formula; symmetry; case; method; remark; result
Mn-Fe-Ni compound MnFe4Ni; Amm2; (010) facet, d_slab = 8.5 Å; DFT (r2SCAN); -; magnetic moment 2.7 μB per atom
Sr-Ca-Zn compound SrCa2Zn2; Cmmm; -; hybrid DFT (HSE06); doubtful: it includes the strain energy of another functional's geometry; formation energy -0.2 eV per atom